crystal	system	theory	remark	result
hydroxylated m-HfO₂(1̄11) slab with 2.3 singly coordinated and 2.3 bridge-bonded OH groups per nm² of surface	O atom (in C9H17HfN2O3; bonded to 2 O) of the adsorbed product of the step O-Hf(C5H5)(NMe2)2* + O3 → O-Hf(NMe2)2(C5H5O3)* (earlier: HfCp(NMe2)3 binds at O-H and loses NMe2 as HNMe2), coverage 0.76 per nm²	r2SCAN ΔSCF on r2SCAN+rVV10 geometries	its lab check passed, but had no case like this; the product may have lower forms; less sure, as electrons probably drifted into a level that the hole pulls down	O 1s binding energy (referenced to the vacuum level of the adsorbate-free surface, calibrated to one measured line) 539.53 eV; O 1s CLS relative to the substrate component 4.33 eV; core-hole screening contribution to the O 1s BE shift relative to the substrate signal 0.99 eV
amorphous Al₂O₃ bearing 7.2 fluorine atoms per square nanometer	O atom (bonded to C) of intact adsorbed CoCp(CO)2, coverage 0.90 per nm²	r2SCAN ΔSCF on r2SCAN+rVV10 geometries	its lab check passed, but had no case like this; one small patch, and a learned potential made the glass; the surface is metastable, as it has a lower form; a bond of the surface opens	O 1s binding energy (referenced to the vacuum level of the adsorbate-free surface, calibrated to one measured line) 539.69 eV; O 1s CLS relative to the substrate component 1.97 eV; initial-state part of BE(O 1s) − BE(substrate O 1s) 1.91 eV; core-hole screening contribution to the O 1s BE shift relative to the substrate signal 0.06 eV
α-cristobalite SiO₂(101) surface with 4.9 single silanol groups per nm²	surface O atom (bonded to Si; accepting an H bond from N, accepting 2 H bonds from O; level with the adsorbate-free surface's top heavy atom) beside reacted HNEt2 (turned into C4H12N (with H from the slab, with no bond to the surface)), coverage 0.61 per nm²	HSE06 ΔSCF on r2SCAN+rVV10 geometries	its lab check passed, but had no case like this; other products may be lower	O 1s binding energy (referenced to the vacuum level of the adsorbate-free surface, calibrated to one measured line) 535.67 eV; O 1s CLS relative to the substrate component -2.28 eV